{"compound": "Hf2TaN3", "space_group": "No. 8", "method": "revTPSS", "remark": "doubtful: it includes the strain energy of another functional's geometry", "formation energy per atom [eV atom⁻¹]": -1.4}
{"compound": "InBN2", "space_group": "No. 166", "method": "PBEsol", "directionally averaged hole effective mass (harmonic mean) [mₑ]": 0.468}
{"compound": "Cd3Na2Te4", "space_group": "No. 215", "method": "PET-OMat-S (machine-learned potential)", "lowest optical phonon frequency at Γ (imaginary shown as negative) [1/cm]": 34.14}
{"compound": "SnHfCd4O8", "space_group": "No. 10", "system": "-1% equibiaxial strain in (010)", "method": "PBEsol", "electron band mass [mₑ]": 0.17}
{"compound": "Gd2O3", "space_group": "P-4m2", "method": "PBE", "theoretical bandgap [eV]": 1.3, "measured": "Gd2O3 (cubic, Ia-3): band gap = 5.4 eV"}
{"compound": "In6P5As", "space_group": "No. 21", "system": "+2% equibiaxial strain in (001)", "method": "PBEsol", "E_strained − E_unstrained [meV per atom]": 5.141, "average in-plane normal stress (+ tensile, − compressive) [GPa]": 1.630}
{"compound": "ordered PbGe0.5Si2.5", "space_group": "No. 8", "method": "revPBE", "density of electronic states g(E) within roughly 0.2 eV on either side of the Fermi level [states/eV per atom]": 0.096}
{"compound": "ordered Hg0.25Cd0.75S0.5Se0.5", "space_group": "No. 156", "method": "HSE06", "theoretical bandgap [eV]": 0.9}
{"compound": "ordered Sn0.125Si0.375Ge0.5", "space_group": "No. 38", "system": "pressurized to 1 GPa", "method": "PBE", "theoretical bandgap [eV]": 0.0}
{"compound": "HfTi2NbO8", "space_group": "Imm2", "method": "HSE06", "net magnetization [μB per atom]": 0.1}
{"compound": "NbTa2Si6", "space_group": "No. 21", "system": "-1.5% equibiaxial strain in (001)", "method": "r²SCAN", "first-shell Ta bond distance (max.) [Å]": 2.785, "perpendicular strain ε_⊥ along the (001) normal [%]": 0.531}
{"compound": "Ta2O5", "space_group": "No. 65", "system": "initial space group P2/m", "method": "RPBE", "energy difference ΔE with respect to the Cmmm phase [meV per atom]": 0.00}
{"compound": "defect chalcopyrite Ga2CdSe4", "system": "+0.75% equibiaxial strain in (110)", "method": "HSE06@PBE", "theoretical minimum vertical band gap [eV]": 2.204, "measured": "unstrained Ga2CdSe4 (I-4): smallest direct gap = 2.41 eV (optical absorption)"}
{"compound": "WHfN2", "space_group": "No. 187", "system": "pressurized to 8 GPa", "method": "SCAN", "density of electronic states g(E) within roughly 0.2 eV on either side of the Fermi level [states/eV per atom]": 0.214, "Fermi velocity averaged over the Fermi surface [10⁵ m/s]": 2.920}
{"compound": "Ti4C3N", "space_group": "No. 221", "method": "GFN1-xTB (tight binding)", "remark": "without LO-TO splitting", "highest phonon wavenumber at q = 0 (without LO–TO splitting) [1/cm]": 538}
{"compound": "PbCd4S4Se", "space_group": "I-4m2", "method": "PBE", "remark": "doubtful: it includes the strain energy of another functional's geometry", "formation energy per atom [eV atom⁻¹]": -0.5}
{"compound": "ZrSnSe4", "space_group": "No. 164", "method": "PBE+D3(BJ)", "formation energy per atom [eV atom⁻¹]": -0.9}
{"compound": "ZnSiO3", "space_group": "No. 72", "method": "PBE", "remark": "doubtful", "energy difference ΔE with respect to the C2/m phase [meV per atom]": -190.9}
{"compound": "SmNaS2", "space_group": "No. 123", "system": "-2.4% equibiaxial strain in (001)", "method": "PET-OMat-S (machine-learned potential)", "average volume per atom [A^3/atom]": 22}
{"compound": "ZnSiN2", "space_group": "No. 166", "method": "LDA", "electron band mass [mₑ]": 0.43}
{"compound": "SnSiO4", "space_group": "P21", "method": "MACE-MPA-0 (machine-learned potential)", "remark": "without LO-TO splitting", "highest phonon wavenumber at q = 0 (without LO–TO splitting) [1/cm]": 1034}
{"compound": "TiGe", "space_group": "No. 216", "method": "CHGNet 0.3.0 (machine-learned potential)", "average volume per atom [A^3/atom]": 26}
{"compound": "SnZrN2Cl2", "system": "sheet", "method": "PBEsol", "ionization potential [eV]": 7.0}
{"compound": "NbHf3Se8", "system": "sheet", "method": "PBEsol", "formation energy per atom [eV atom⁻¹]": -1.2}